Crystal; Case; Method; Remark; Result
aqueous-phase reaction of HF with SiF3-SiH3 (Si cluster model) that breaks the Si-Si bond; 3 further explicit waters, etchant at 1 mol/L, associative path; ωB97M-V/SMD//B3LYP-D4; "this method missed its lab check; the change with temperature is unreliable; a lower path may exist"; "Gibbs free energy of activation ΔG‡ at 80 °C for the greatest climb from the reactants or any previously reached minimum 111.3 kJ/mol; log10 of the per-bond transition state theory rate in s⁻¹ at 80 °C in 1 M etchant -3.6"
aqueous-phase rupture of the Ti–N linkage in TiF3-NH2, a molecular model of surface-oxidised titanium nitride, by HF together with H3O⁺; 3 further explicit waters, etchant at 1 mol/L, its parts already together, a path on which the metal first binds the new group; ωB97M-V/SMD//B3LYP-D4; "this method missed its lab check; the change with temperature is unreliable; the metal has fewer neighbors than in many solids, so may react far more easily than its film; the metal may hold too few waters; ωB97M-V's barriers on metals are below measured ones"; "Gibbs free energy of activation ΔG‡ at 80 °C for the greatest climb from the reactants or any previously reached minimum 63.0 kJ/mol; log10 of the pseudo-first-order Eyring rate constant per bond in s⁻¹ at 80 °C and 1 mol/L preassociated etchant 3.6"
aqueous cleavage of the Si-Si bond of SiH-Si under the dimer of a nine-atom cage cut from Si(100) and capped with H (a cluster model of silicon) by water; 3 further explicit waters, in pure water, direct path with no adduct; ωB97M-V/SMD//B3LYP-D4; "this method missed its lab check; the change with temperature is unreliable"; "Gibbs free energy of activation ΔG‡ at 80 °C for the greatest climb from the reactants or any previously reached minimum 138.2 kJ/mol; log10 of the pseudo-first-order Eyring rate constant per bond in s⁻¹ at 80 °C in pure water -7.6; Gibbs free energy of activation ΔG‡ at 160 °C for the greatest climb from the reactants or any previously reached minimum 152.2 kJ/mol; log10 of the pseudo-first-order Eyring rate constant per bond in s⁻¹ at 160 °C in pure water -5.4"
aqueous cleavage of the Ti-N bond of Ti(OH)3-NHTi(OH)3 (a cluster model of the oxidised surface of a nitride of Ti) by HF2⁻ with NH4⁺; 3 further explicit waters, etchant at 1 mol/L, its parts already together, a path on which the metal first binds the new group; ωB97M-V/SMD//B3LYP-D4; "this method missed its lab check; the change with temperature is unreliable; the metal has fewer neighbors than in many solids, so may react far more easily than its film; the metal may hold too few waters; ωB97M-V's barriers on metals are below measured ones; forms with a further bridge, which can be much lower, were left out"; "Gibbs free energy of activation ΔG‡ at 80 °C for the greatest climb from the reactants or any previously reached minimum 28.0 kJ/mol; log10 of the pseudo-first-order Eyring rate constant per bond in s⁻¹ at 80 °C and 1 mol/L preassociated etchant 8.7"